Calculated properties

Within SevenNet-0 (machine-learned potential), 2H-BaMnO₃ [P6₃/mmc] ((101̄0) biaxial strain, ε∥ = +2%, ε⊥ = 0) (remark: not the ground state) is found to have an energy relative to the unstrained cell of 6.769 meV/atom and a mean in-plane stress, positive in tension of 3.563 GPa.
Within r²SCAN, Sr₂RuTaO₆ (strontium ruthenium tantalum oxide) [P4/mmm] ((001) biaxial strain, ε∥ = +1.6%, ε⊥ = 0) (remark: doubtful) is found to have an energy relative to the unstrained cell of 8.889 meV/atom.
TaNb2CN2 [C2] (+3.6% biaxial strain in the (100) plane, other dimensions held) was studied in PET-OMat-S (machine-learned potential), where its energy relative to the unstrained cell equals 58.61 meV/atom and its mean in-plane stress, positive in tension equals 21.24 GPa.
Within GGA-PBEsol, Mg3ZnO4 [Pmmm] (-2% uniaxial strain along [100]) is found to have an energy relative to the unstrained cell of 3.584 meV/atom and a uniaxial stress, positive in tension of -6.074 GPa.
Ga₃AlN₄ (gallium aluminum nitride) [P4̄3m] (biaxial ε∥ = +1%, (110) plane) was studied in PET-OMat-S (machine-learned potential), where its energy relative to the unstrained cell equals 2.813 meV/atom and its mean in-plane stress, positive in tension equals 3.854 GPa.
Within PBE+D3(BJ), CaAgAs (calcium silver arsenide) [P6̄2m] (biaxial ε∥ = -1.6%, (0001) plane) is found to have an energy relative to the unstrained cell of 4.546 meV/atom and a mean in-plane stress, positive in tension of -2.223 GPa.
Within SevenNet-l3i5 (machine-learned potential), intermetallic MnFeCo₃Ni₃ [P4mm] (biaxial ε∥ = +2.25%, (001) plane) is found to have an energy relative to the unstrained cell of 4.747 meV/atom and a mean in-plane stress, positive in tension of 2.767 GPa.
Within MACE-MPA-0 (machine-learned potential), NaLiTi₂O₄ (sodium lithium titanium oxide) [C2/m] ((001) biaxial strain, ε∥ = +2%, ε⊥ = 0) is found to have an energy relative to the unstrained cell of 7.857 meV/atom and a mean in-plane stress, positive in tension of 5.935 GPa.